r²SCAN predicts that LaRuSi (space group P4/nmm, No. 129) has a heat of formation of -0.84 eV atom⁻¹.
r²SCAN gives BeMoO4 (space group P6_3mc, No. 186) a heat of formation of -2.36 eV atom⁻¹.
r²SCAN gives KLi3I4 (space group I-42m) a heat of formation of -1.42 eV atom⁻¹.
r²SCAN predicts that NaNiAsO4 (space group R-3) has a heat of formation of -1.55 eV atom⁻¹.